Computed values

* MnInSi (P21): r²SCAN density 6.19 g/cm³, energy above competing phases 155 meV/atom, cohesive energy 3.50 eV/atom, states at Fermi level 0.41 per eV per atom
* Ti3Mo18Re6Se32 (R3): GGA-PBEsol volume 20.1 Å³/atom
* ScAlSiO5 (P-1): r2SCAN+rVV10 formation energy -3.40 eV/atom
* CuCF6 (P21): r2SCAN+rVV10 density 3.00 g/cm³, energy above competing phases 49 meV/atom, cohesive energy 4.06 eV/atom